First-principles data

The (100) surface of SrIr2Si2 [I4/mmm] (16.4 Å film) was studied in DFT (LDA), where its electron work function equals 4.29 eV. Within DFT-PBEsol, Sb incorporated on the Pt sublattice in a sheet of PtSe4 (1 of 4 replaced) is found to have an electron work function of 4.87 eV.